First-principles data

the aqueous equilibrium [Hg(H2O)6]²⁺ + C2H2N3⁻ ⇌ [Hg(C2H3N3)(OH)(H2O)]⁺ + 4 H2O, ligand, in any protonation state: 1,2,4-triazole by DLPNO-CCSD(T)/CBS//B3LYP-D4 plus ωB97M-V/SMD solvation with no outer waters (remark: the same calculation in ωB97M-V/SMD missed its lab check; the method's mean absolute error on like measurements is 9.5 log units) → log10 of the complex formation constant at 25 °C 27.7
interstitial molecular O2 in amorphous In-Ga-Zn-O with In:Ga:Zn of 4:2:3, adjacent to a void, where the 0 charge state is a spin-triplet O2 molecule with one O coordinated to no cation and the other to In at 2.59 Å, Fermi energy at the conduction band edge, with respect to gaseous O2 by DFT (r2SCAN) (remark: a learned potential made the glass; not checked against measurements, and a related check on crystals missed; without dispersion; one site in one model) → ΔE_f (charge 0) 0.60 eV, ΔE_f (charge -2) -0.30 eV
the gas-phase reaction ZrEtCl3 → ZrHCl3 + C2H4 by transition-state theory on PBE0-D3(BJ) (remark: not checked against measurements; the saddle lies below the separated products) → log10 of the high-pressure-limit rate constant in s⁻¹ at 200 °C -1.7, log10 of the high-pressure-limit rate constant in s⁻¹ at 300 °C 0.8, log10 of the high-pressure-limit rate constant in s⁻¹ at 400 °C 2.6
a free-standing (101) film of 4 cation layers cut from polar orthorhombic (Pca21) ZrO2, polar axis c, with 1 × (OH⁻ added on the positive face and H⁺ added on the negative face) per 37 Å² cell by one-shot HSE06 on r²SCAN+rVV10 orbitals and geometries (remark: not checked against measurements) → specific surface energy (mean of both faces, relative to the crystal and free H2O at 0 K) 1.1 J/m^2, formation energy relative to monoclinic P21/c bulk and gas-phase H2O at 0 K 714.6 meV per cation, E_rel of the parent crystal (reference: bulk monoclinic P21/c) 62.4 meV per cation, reaction energy ΔE per +/− charge pair deposited on the surfaces of the adsorbate-free slab, with H2O as reactant (negative if downhill) -2.283 eV
aqueous-phase reaction of HF, aided by H3O⁺, with the silicon nitride model compound Si(OH)2F-NHSiH3 to break the Si–N bond, 3 additional explicit water molecules, 1 M preassociated etchant, associative pathway by PBE0-D3(BJ)/SMD//B3LYP-D4 (remark: this method missed its lab check) → complexation free energy at 25 °C (reactant complex minus separated reactants) 25.7 kJ/mol, free energy of TS1 (Si–F formation with H transfer) relative to the isolated reactants at 25 °C 41.4 kJ/mol, G_rel of the intermediate (adduct, 25 °C, separated reactants as reference) -22.4 kJ/mol, Gibbs energy at 25 °C of the second transition state, where the silicon–nitrogen bond breaks, referenced to infinitely separated reactants 0.2 kJ/mol, relative free energy of the product complex (PC) at 25 °C, with the sum of the isolated reactants set to zero -62.8 kJ/mol
monoclinic HfO2 in P2_1/c, hydrogen–nitrogen complex (H_i–N_i), charge -1, spin 1/2, about C1 symmetry, nucleus: O with 4 Hf at 2.10 to 2.28 Å and 1 H at 2.20 Å, 2.58 Å from the atom with the most spin by r²SCAN on HSE06 geometries (remark: this charge is never the stable one; in a test radical the isotropic part was over 25% off the all-electron value) → isotropic ¹⁷O HFCC -11.0 MHz, anisotropic part b of the ¹⁷O hyperfine interaction (A∥ = a_iso + 2b) -3.07 MHz
the gas-phase dissociative electron attachment e⁻ + Hf(NMe2)3(OEt) → Hf(NMe2)3 + OEt⁻ by PBE0-D3(BJ)//ωB97X-D3(BJ) (remark: not checked against measurements) → 0 K thermochemical threshold energy 3.58 eV
aqueous-phase rupture of the Sn–N linkage in Sn(OH)3-NHSn(OH)3, a molecular model of surface-oxidised tin nitride, by HF together with H3O⁺, with 3 extra waters treated explicitly, 1 mol L⁻¹ preassembled etchant, metal first coordinates the incoming group by ωB97M-V/SMD//B3LYP-D4 (remark: this method missed its lab check; the metal has fewer neighbors than in many solids, so may react far more easily than its film; the metal may hold too few waters; ωB97M-V's barriers on metals are below measured ones; forms with a further bridge, which can be much lower, were left out) → Gibbs free energy of activation ΔG‡ at 25 °C for the greatest climb from the reactants or any previously reached minimum 81.4 kJ/mol, common logarithm of the transition-state theory (TST) rate per bond per second with 1 molar pre-associated etchant at 25 °C -1.5
low-density amorphous InGaZnO4 (5.24 g/cm³), Zn atom (neighbours O at 1.92, 1.96, 2.04 and 2.21 Å; nearest metal Zn at 2.87 Å; 3.07 Å from the defect) at an O vacancy (charge +2; the missing O was bonded to 2 In and 2 Zn; nearest metals Zn at 2.3 Å, Zn at 3.1 Å, In at 3.1 Å and In at 3.2 Å) by DFT (r2SCAN) (remark: such values missed their lab check; a learned potential made the glass) → ⁶⁷Zn NMR quadrupolar coupling parameter C_Q -25.5 MHz, electric-field-gradient (EFG) asymmetry η 0.24
PCl3 adsorbed on the clean NiAl(110) surface, 1.08 intact molecules per nm² by r²SCAN+rVV10 (remark: this method missed its lab check; at best metastable, as a reacted form is lower in r2SCAN+rVV10) → adsorption energy, negative when adsorption is favourable -1.31 eV
surface reaction HCO_ads → CH_ads + O_ads on Rh(111) with 4.0 × 10¹⁴ cm⁻² of preadsorbed CHC, 1.01 nm² of surface per periodic cell by rev-vdW-DF2 (remark: this method missed its lab check on clean surfaces' barriers; the surface itself rearranges; counts from the reactant's rearranged layer) → reverse activation energy relative to the separately adsorbed products 1.85 eV, ΔE_TS relative to the clean surface (gas-phase reference for both) 0.46 eV
α-cristobalite SiO2(101) with an F coverage of 4.9 nm⁻², ligand transfer F* + Si(CH3)3(NMe2) → NMe2* + SiF(CH3)3, which hands NMe2 to a top Si atom (originally bonded to 3 O and 1 F), simulation cell with a 1.63 nm² cross-section parallel to the surface by ωB97M-V//r²SCAN+rVV10 with a CCSD(T) cluster correction (remark: r2SCAN+rVV10 missed its lab check on barriers) → activation energy from the adsorbed state 1.27 eV, saddle-point energy relative to the separated reactants 0.71 eV, reverse activation barrier relative to the adsorbed products 1.55 eV, maximum energy climb along the path through desorption, from any state to a later one 1.27 eV
β-Si3N4(0001) (NH2: 6.0 nm⁻², NH: 6.0 nm⁻²), band of the C-H stretch of CH3 bonded to N (the lower in wavenumber of 2 such; 2 modes per cell) at the reacting site after the step N-H* + SiMe3(NMe2) → N-SiMe2(NMe2)* + CH4, cell covering 1.5 square nanometres by rev-vdW-DF2 (remark: such values missed their lab check in r2SCAN+rVV10; the product may have lower forms) → intensity-weighted ⟨ν̃_harm⟩ 2841 1/cm
amorphous MoO3 with 4.1 OH per nm² (a model of molybdenum's native oxide), reaction pyridine → C5H5N(H)* (in which the surface's O-H bond parts, with what it took from the surface in brackets), 1.46 nm² cell by optB88-vdW//r²SCAN+rVV10 (remark: not checked against measurements; one patch of a glass that a learned potential made; other bonds change too) → E(adsorbed products) − E(separated reactants) -1.87 eV
Si(100)-(2×1), with one F on each dimer atom, etch step (*Ge)(*Si)(*SiF)SiF + HF(g) → (*Si)(*SiF)SiF2 + *GeH (HF breaking the Si-Ge back bond; Ge in place of one of the site's Si neighbours), 1.18 nm² cell by RPBE//r²SCAN+rVV10 (remark: not checked against measurements) → initial-state adsorption energy E_ad (negative for binding) 0.00 eV, energy of reaction (infinitely separated reactants to product) -0.10 eV
AlN:In (16.7 cat%), layered hexagonal structure with the layers fixed flat, +1% biaxial strain relative to the wurtzite phase's (0001) plane, one Al40In8N48 SQS cell by HSE06 on r²SCAN+rVV10 geometries (remark: not checked against measurements) → E_VBM − E_VBM(wurtzite film), aligned at the anions 1.07 eV, bottom of the conduction band relative to that in the wurtzite film after aligning at the anion sites 0.62 eV
Ru(0001) with a quarter monolayer of atomic oxygen adsorbed at hcp hollows in a (2×2) arrangement, C atom (in C6H5S; bonded to H and 2 C, and to O of the surface) of reacted PhSH (split into C6H5S (on O and Ru) and H (on Ru)), adsorbed at a surface density of 0.99 × 10¹⁴ per cm² by r²SCAN ΔSCF on r²SCAN+rVV10 geometries (remark: not checked against measurements; other products may be lower) → core-level C 1s binding-energy shift (relative to C bonded to H and 2 C in gaseous PhSH, 1.39 and 1.40 Å from its heavy neighbours, after adding the adsorbate-free surface's work function) 0.54 eV, initial-state part of the C 1s shift (relative to C bonded to H and 2 C in gaseous PhSH, 1.39 and 1.40 Å from its heavy neighbours, after adding the adsorbate-free surface's work function) 2.48 eV, final-state (screening) part of the C 1s shift (relative to C bonded to H and 2 C in gaseous PhSH, 1.39 and 1.40 Å from its heavy neighbours, after adding the adsorbate-free surface's work function) -1.94 eV
SiH2Cl2(ads) → SiHCl2(ads) + H(ads) on the Mo(111) surface by rev-vdW-DF2 (remark: not checked against measurements) → Δ_rE for separately adsorbed species -0.86 eV
beta-Ga2O3, cobalt substituting for gallium (CoGa), charge +1, spin 1/2, on the Ga site with 6 O at a mean 2.00 Å, about Cs symmetry, nucleus: O with 3 Ga at 1.91 to 2.10 Å and 1 Co at 1.95 Å, 1.95 Å from the atom with the most spin, mean of 2 alike by PBEsol on HSE06 geometries → isotropic ¹⁷O HFCC -0.29 MHz, anisotropic part b of the ¹⁷O hyperfine interaction (A∥ = a_iso + 2b) 2.13 MHz, C_Q(¹⁷O) -3.69 MHz, atomic spin population (Voronoi partitioning) -0.007 electrons
GaN in P63mc, B on Ga's site at the perfect basal screw dislocation, Burgers vector 1/3⟨11-20⟩, line along ⟨11-20⟩, core structure: shuffle set, in the middle of a six-membered ring, one defect per 12.7 Å of line by DFT (r2SCAN) → B nearest-neighbour distance at the dislocation core (q = 0) 1.46 Å, Löwdin Q(B), core site, charge state 0 0.41 e, core-centre distance of the minimum-energy site, charge 0 2.2 Å, excess Voronoi volume of its most stable site in the clean dislocation core, for charge state 0 0.2 %
a single Cu adatom on one layer of pseudomorphic Rh on Cu(111) by DFT-PBEsol (remark: the added element's arrangement is assumed) → nearest-neighbour distance to Rh at the preferred adsorption site 2.46 Å, vertical distance above the outermost atom of the clean surface, at the minimum-energy site 1.98 Å, Bader charge in the ground-state adsorption site 0.26 e, absolute Hirshfeld spin moment of the adatom at its most stable site 0.00 Bohr magnetons, ΔE(hcp − fcc) 0.000 eV
BHBr on W(110) by rev-vdW-DF2 → net atoms-in-molecules (AIM) charge of the adsorbate -0.74 e, adsorption-induced work function change at a coverage of one adsorbate per 1.14 nm² -0.19 eV, top harmonic vibrational frequency of the adsorbed species 1981 1/cm
[NbOF(OH)3(H2O)]⁻(aq), singlet state, distorted octahedral geometry by ωB97M-V/SMD//B3LYP-D4 with no outer waters → HOMO level -10.342 eV, energy of the lowest unoccupied molecular orbital (which may be diffuse) 0.746 eV, solvation free energy (continuum model) -347.2 kJ/mol, molecular dipole moment referenced to the center of mass 11.31 D
NH2 on the 2×1 Ge(100) surface, each dimer half OH- and half H-terminated, with the OH ends all on one side of the row, 0.78 intact molecules per nm² by r²SCAN+rVV10 (remark: at best metastable, as a reacted form is lower in r2SCAN+rVV10; a bond of the surface opens) → E_def,surf 1.93 eV, E(adsorbate in adsorbed geometry) − E(relaxed free adsorbate) 0.01 eV, ΔE_int of the deformed adsorbate and slab -3.54 eV, dispersion component of the adsorption energy from the nonlocal correlation functional -0.13 eV, ZPE change on adsorption 0.19 eV, top harmonic vibrational wavenumber of the adsorbate 3527 1/cm